DFT results

When cubic boron monophosphide (+2.4% (001) biaxial strain) is calculated with WC, the E_strained − E_unstrained is 15.70 meV atom⁻¹ and the average of the two in-plane principal stresses (tension taken as positive) is 8.569 GPa.
When ordered In0.75Ga0.25P0.75Sb0.25 in Pmm2, #25 (under +2.25% shear between [001] and [100]) is calculated with PBEsol, the E_strained − E_unstrained is 1.605 meV atom⁻¹ and the σ_shear is 0.883 GPa.